A neutral W vacancy defect (next to 1 Mo, 1 Nb, 3 Ta and 9 W) in TaNbW5Mo (R3m, no. 160) (32-atom cell, chemical potentials of the pure elements) was studied in DFT (PBEsol), where its formation energy equals 3.71 eV. Within WC, the (11-20) surface of InBPSb (P3m1) (5.8 Å film) is found to have an electron affinity of 4.56 eV. A neutral Al vacancy defect (next to 1 As and 3 P) in ordered AlP0.5As0.5 (P3m1, no. 156) (36 atoms per supercell) was studied in HSEsol, where its calculated widest gap near the Fermi level equals 1.696 eV, its calculated gap between filled and empty levels equals 0.259 eV and its largest spin moment on one atom equals 0.248 μB. Within r2SCAN meta-GGA, BaCaHf2O6 (I-42m, no. 121) (remark: doubtful) is found to have a hole mass (harmonic mean over directions) of 1.360 m_e. Bi replacing Si in ordered RuGe0.25Si0.75 (R3, no. 146) (site fraction 1/12) was studied in DFT (PBEsol), where its lattice constant a equals 6.752 Å, its lattice constant c equals 8.319 Å, its mean distance from the doped site to its 13 nearest neighbours equals 2.850 Å and its change in volume per atom equals 3.174 %. AgAlS2 (P3m1, no. 156) was studied in B3LYP (remark: doubtful: the step to a band edge, which was taken from another method's bands, may not hold here), where its calculated widest gap near the Fermi level equals 3.310 eV and its calculated gap between filled and empty levels equals 3.310 eV. Experiment gives AgAlS2 (chalcopyrite, I-42d) a band gap of 3.13 eV. Bi replacing Cd (site 1 of 3) in ordered Cd0.5Zn0.5Te (P3m1, no. 156) (site fraction 1/9) was studied in SevenNet-l3i5 (machine-learned potential), where its substitution energy equals 1.19 eV. Within WC, a MgZnSSe(11-20) slab (R3m, no. 160) (t_film = 4.0 Å) is found to have an electron affinity of 3.19 eV. AlIn5P2As3Sb (P1, no. 1) was studied in DFT (PBE), where its calculated gap between filled and empty levels equals 0.033 eV. Within PBE+D3(BJ), SnPb3I8 (P-3m1, no. 164) is found to have a mean electronic relative permittivity of 6.454 and a long-wavelength refractive index (mean over directions) of 2.541. Within PBE+D3(BJ), a neutral Na vacancy (11-fold site) in Na6PBi (P-6m2) (24-atom cell) (remark: doubtful) is found to have a net spin moment of the cell of 0.259 μB and a largest spin moment on one atom of 0.038 μB. Within DFT (PBEsol), B replacing C (site 5 of 5) in Hf2Si3C5 (P3m1, no. 156) (site fraction 1/15) is found to have a substitution energy of 1.43 eV. an ordered Zr0.5Ti0.5O2(001) slab (C2/m, no. 12) (t_film = 14.4 Å) was studied in DFT (PBEsol), where its ionization energy equals 6.30 eV. Within PBE+D3(BJ), Bi4O4BrCl3 (I4mm, no. 107) is found to have a mean electron effective mass of 0.39 m_e. Within DFT (PBEsol), a Pb2ZrTiO6(010) slab (Amm2, no. 38) (t_film = 16.0 Å) is found to have a mean distance to the nearest neighbour of 2.029 Å, a distance between the film's outermost nuclei of 15.62 Å and a shortest distance between two atoms of 1.761 Å. Within PET-OMAD-S (machine-learned potential), a HfTiN(100) slab (Pmn21, no. 31) (t_film = 6.3 Å) is found to have a surface energy of 2.42 J/m2. Within DFT (PBE), InAlP2 (P-4m2) is found to have a lattice constant a of 4.043 Å and a lattice constant c of 5.732 Å. An ultrathin sheet of H2CoO2 (P-3m1, no. 164) (2-layer-thick film) was studied in HSE06 hybrid DFT, where its net magnetic moment equals 0.60 μB/atom. Within PBE+D3, wurtz-stannite Li2CdSnS4 is found to have a calculated widest gap near the Fermi level of 1.946 eV and a calculated gap between filled and empty levels of 1.946 eV. In experiments on it, the band gap is 3.26 eV (orthorhombic). Within DFT (PBEsol), a vacancy-ordered double perovskite Cs2TeI6(111) slab (t_film = 20.1 Å) is found to have an electron affinity of 4.41 eV. a RuNiAl2(110) slab (P4/mmm, no. 123) (t_film = 8.4 Å) was studied in DFT (PBEsol), where its mean distance to the nearest neighbour equals 2.482 Å, its distance between the film's outermost nuclei equals 6.322 Å and its shortest distance between two atoms equals 2.417 Å. A neutral O vacancy defect (site 4 of 4) in PbCaTi2O6 (Pmm2, no. 25) (30 atoms per supercell) was studied in DFT (PBE) (remark: doubtful), where its net spin moment of the cell equals 0.202 μB and its largest spin moment on one atom equals 0.117 μB. Within r2SCAN+D3(BJ)-ATM, a K2TiF6(10-10) slab (P-3m1, no. 164) (t_film = 19.8 Å) is found to have an ionization energy of 7.84 eV. Vanadium replacing Ta in TiTaC2 (R-3m, no. 166) (site fraction 1/8) was studied in r2SCAN meta-GGA, where its substitution energy equals 0.56 eV. Vanadium replacing Ti in SrTiO3 (P4/mmm, no. 123) (25% V-doped, under +1.5% (001) epitaxial strain) was studied in HSEsol (remark: doubtful), where its calculated widest gap near the Fermi level equals 1.831 eV. In experiments on undoped SrTiO3 (cubic perovskite), the band gap is 3.25 eV (indirect). Within HSE06@PBE, InGa5N6 (Pm) is found to have a calculated band gap of 2.01 eV. Within r2SCAN meta-GGA, HfZrTi3MoN6 (Cm, no. 8) is found to have a density of states within about 0.4 eV of the Fermi level of 0.396 states/eV per atom and an energy of mixing from Hf2Ti3MoN6 and Zr2Ti3MoN6 in the Cm structure of -0.539 meV/atom. a LuNbO4(110) slab (I41/amd, no. 141) (t_film = 10.1 Å) was studied in DFT (PBEsol), where its surface energy equals 0.81 J/m2. Within DFT-LDA, TaMoS4 (P-6m2, no. 187) is found to have a density of states within about 0.4 eV of the Fermi level of 0.335 states/eV per atom. an ordered Ta0.5Nb0.5P2(010) slab (Cm, no. 8) (t_film = 6.6 Å) was studied in PET-OMat-S (machine-learned potential), where its surface energy equals 1.67 J/m2. Within HSE06@PBE, Ba4Mg2P3Cl3 (C2/m, no. 12) is found to have a calculated band gap of 0.75 eV. An ultrathin sheet of ε-GaSe (1 layer thick) was studied in PBE+D3(BJ), where its mean distance to the nearest neighbour equals 2.463 Å, its height between the outermost atoms equals 4.816 Å and its lattice constant a equals 3.771 Å.